Calculations on a neutral Ge-on-As antisite defect ($\mathrm{Ge_{As}}$) (site 4 of 4) in a sheet of GeAs$_{2}$ (48-atom supercell) with r2SCAN+D3(BJ)-ATM yield a net spin magnetisation per cell of 1 Bohr magnetons and a maximum atom-resolved spin moment of 0.262 Bohr magnetons.
Calculations on InCrO$_{2}$(11$\bar{2}$0) surface (R$\bar{3}$m) (slab thickness = 9.0 Å) with MVS yield an electron affinity of 3.43 eV.